First-principles data

Nd2CuO4-type La$_{2}$O$_{4}$Pd; r2SCAN meta-GGA; plasma frequency ω$_{p}$ 2.08 eV; Fermi-surface rms average of v$_{F}$ 2.20 ×10⁵ m/s; bulk resistivity × electron mean free path 43.9 ×10⁻¹⁶ Ω m²; smallest principal plasma frequency 0.09 eV; plasma frequency along the direction where it is highest 2.54 eV; product of bulk resistivity and mean free path (ρ$_{0λ}$) along the optimal axis 29.4 ×10⁻¹⁶ Ω m²
SrAg4Si2 (Cmmm); r2SCAN meta-GGA; plasma frequency ω$_{p}$ 5.77 eV; Fermi-surface rms average of v$_{F}$ 8.51 ×10⁵ m/s; bulk resistivity × electron mean free path 13.3 ×10⁻¹⁶ Ω m²; smallest principal plasma frequency 5.29 eV; plasma frequency along the direction where it is highest 6.57 eV; product of bulk resistivity and mean free path (ρ$_{0λ}$) along the optimal axis 10.9 ×10⁻¹⁶ Ω m²
Ag2SbTe3 (Immm); r²SCAN+rVV10; absorptive part of the interband relative permittivity at 3 eV 15; absorptive part of the interband relative permittivity at 5 eV 4.3
cubic CaCs$_{4}$O$_{12}$Pu$_{3}$ (Im-3m); r2SCAN meta-GGA; ΔE$_{hull}$ 43 meV/atom; cohesive energy per atom 5.01 eV atom⁻¹; mass density 7.38 g/cm^3; formation energy per atom including spin-orbit coupling -2.646 eV atom⁻¹
orthorhombic Ag$_{4}$Mg$_{2}$Sn (Immm); r2SCAN meta-GGA; elastic tensor component C$_{44}$ 22.2 GPa; elastic tensor component C$_{55}$ 22.8 GPa; elastic tensor component C$_{66}$ 34.6 GPa
tetragonal Co$_{5}$Fe$_{2}$Ti (I4/mmm); r2SCAN meta-GGA; reflectance (λ = 450 nm) 60 %; reflectance (λ = 550 nm) 56 %; reflectance (λ = 633 nm) 53 %; reflectance (λ = 650 nm) 53 %
orthorhombic K$_{2}$S$_{3}$ (Cmc2$_{1}$); r²SCAN+rVV10; smallest sulfur–sulfur separation d$_{min}$ 2.09 angstrom; first-neighbor distance r(K–S) 3.08 angstrom
rhombohedral Sb$_{2}$Se$_{2}$Te (R3m); r²SCAN+rVV10; m*$_{DOS}$ (electrons) 0.83 m₀; electron effective density of states (Nc) at 300 K 1.9e+19 cm^-3; splitting between the lowest and second-lowest conduction bands 0.41 eV; m$_{h}$* 0.35 m₀; hole density-of-states effective mass 0.82 m₀; 300 K effective density of valence-band states N$_{V}$ 1.9e+19 cm^-3
monoclinic AsBaPt$_{2}$Sb (P2$_{1}$/m); r2SCAN meta-GGA; plasma frequency ω$_{p}$ 4.10 eV; Fermi-surface rms average of v$_{F}$ 5.53 ×10⁵ m/s; bulk resistivity × electron mean free path 17.8 ×10⁻¹⁶ Ω m²; smallest principal plasma frequency 1.99 eV; plasma frequency along the direction where it is highest 4.93 eV; product of bulk resistivity and mean free path (ρ$_{0λ}$) along the optimal axis 12.6 ×10⁻¹⁶ Ω m²
monoclinic BiCoZr$_{2}$ (P2$_{1}$/m); r2SCAN meta-GGA; mean Co spin moment together with the spin it induces in its surroundings 0.74 μ_B
Li2PtGa2 (R-3m); r2SCAN meta-GGA; real relative permittivity (n² − k²) at 633 nm -8.5; imaginary permittivity ε″ at 633 nm 15
monoclinic BaBi$_{2}$Pd$_{2}$ (P2$_{1}$/m); r²SCAN+rVV10; absorption cross section per unit volume of a small sphere in water from 400 to 700 nm 25 μm²/μm³; absorption cross section per unit volume of a small sphere in water from 700 to 1350 nm 7.5 μm²/μm³